Calculations on ScPd4ZnGa2 (space group P4/mmm) with OFR2 yield an E_form of -0.69 eV per atom. With DFT (r2SCAN), we obtain for Pb4S3Se (space group I4/mmm) an E_form of -0.68 eV per atom. Calculations on NiPt2W (space group Pmmm) with SOGGA yield a lowest zone-center optical phonon frequency (negative if imaginary) of 102.9 cm^-1. With DFT (r2SCAN), we obtain for Al8Pt3Cu (space group Pm-3m) a lowest zone-center optical phonon frequency (negative if imaginary) of 107.1 cm^-1.